The reaction O-H* + MoCl5 → O-MoCl4* + HCl at a full inhibitor layer of pinacolborane (bound by HBpin + H* → BC6H12O2* + H2; 2.8 per nm²) on amorphous SiO2 with 4.1 OH/nm² (surface cell area 1.45 nm²) was studied in r2SCAN+rVV10 (remark: one patch of a glass that a learned potential made; the reference layer relaxed to a lower form; the slab has a lower form), where its reacting H-Cl distance at the transition state equals 1.38 Å, its reacting Mo-O distance at the transition state equals 2.02 Å, its reacting O-H distance at the transition state equals 1.49 Å and its reacting Mo-Cl distance at the transition state equals 2.68 Å.

the gas-phase dissociative ionization e⁻ + GeCl2(thf) → GeCl2 + THF⁺ + 2 e⁻ (thf: tetrahydrofuran) was studied in PBE0-D3(BJ)//ωB97X-D3(BJ) (remark: not checked against measurements), where its thermochemical threshold energy at 0 K equals 9.84 eV.